Calculated properties

Crystal, Symmetry, System, Functional, Calculated bandgap [eV], experiment
trigonal ordered Mg0.5Zn0.5O, "P3m1, No. 156", "(11-20)-oriented surface, 6.5 Å slab", PBEsol, 2.22, "Mg0.5Zn0.5O (alloy): band gap 4.5 eV (film, metastable solid solution)"
CsLiBr2, P4/nmm, "(100) surface, 13.1 Å film", HSE06@PBE, 5.29, -
orthorhombic CrOBr, "Pmmn, No. 59", -, rev-vdW-DF2, 0.37, -
monoclinic Ca4PAsI2, "C2/m, No. 12", "(010)-oriented surface, 6.5 Å slab", HSE06@PBE, 1.36, -
alpha-Ti2O3, -, -, SCAN, 0.00, "band gap 0.2 eV (corundum, approximate, semiconducting phase below 390 K)"
gamma-ZnCl2, -, "two-dimensional structure, thickness 1 layer", HSE06@PBE, 5.80, -
rhombohedral Li2TaNbO6, "R3, No. 146", -, HSE06@PBE, 5.47, -
α-quartz GeO2, "P3_221, No. 154", "(0001)-oriented surface, 7.5 Å slab", PBE+D3(BJ), 2.96, "bulk GeO2 (hexagonal, quartz type, P3121): band gap 6.6 eV"
Te5Se, C2, "(100) surface, 11.7 Å film", PBE, 0.55, -
MgZnSe2, R-3m, "(10-10) surface, 7.7 Å film", PBEsol, 0.32, -
chalcopyrite BeSnAs2, -, "(110)-oriented surface, 7.9 Å slab", r²SCAN, 0.72, -
cubic Ti3W, "Fm-3m, No. 225", -, PBEsol, 0.00, -